Q: What does r²SCAN give for a Br_Se center in a sheet of Zr₂VSe₆ (1 out of 24)?
A: The work function is 5.7 eV.

Task: estimate the r²SCAN result for the (112̄0) BaPdAgZn surface in R3m (4.5 Å thin film) (remark: doubtful).
Answer: work function 3.3 eV

Task: estimate the HISS result for the (010) Ir₅RhAl₆ surface in Cmmm (12.7 Å thin film).
Answer: work function 5.3 eV

Task: estimate the LDA result for the (100) lithium ozonide surface in Imm2 (8.2 Å thin film).
Answer: work function 5.6 eV

Task: estimate the TM result for the (100) NbMoN surface in P4/nmm (6.1 Å thin film).
Answer: work function 3.7 eV

Task: estimate the mBEEF result for the (010) surface of NiSnSb in Pmn21 (10.9 Å film).
Answer: work function 4.6 eV

Q: What does PBEsol give for the (001) MoPt₂ surface in Immm (8.3 Å thin film)?
A: The work function is 5.5 eV.

Q: What does vdW-DF2 give for the (010) surface of BaCu2Al in Pmmn (10.4 Å film)?
A: The work function is 3.2 eV.

Task: estimate the PBEsol result for the (001) TiCuB surface in Cmcm (4.5 Å thin film).
Answer: work function 4.2 eV

Task: estimate the HSE06 result for the (10-11) surface of Rh3In4 in R-3m (11.5 Å film).
Answer: work function 4.1 eV

Q: What does LDA give for a (10-11) film of Ti4Mo3 (about 11 Å thick ({433} on the underlying cubic axes), with Nb for the outermost Ti)?
A: The work function is 3.3 eV.

Task: estimate the HSE06 result for the (110) Mo₄Cr surface in I4/m (9.7 Å thin film).
Answer: work function 4.0 eV

Task: estimate the HSE06 result for the (010) IrTe₅ surface in C2/m (8.1 Å thin film).
Answer: work function 5.0 eV

Task: estimate the PBEsol result for a (001) surface slab of Hf₂O (~8 Å thick, outermost Hf replaced by Ti).
Answer: work function 3.5 eV

Q: What does r²SCAN give for the (100) surface of CaY2As2 in P4/mbm (3.9 Å film)?
A: The work function is 3.2 eV.

Task: estimate the LDA result for an atomically thin sheet of Hf₂TaSe₆ in C2/m (thickness of 2 layers) (remark: doubtful).
Answer: work function 5.2 eV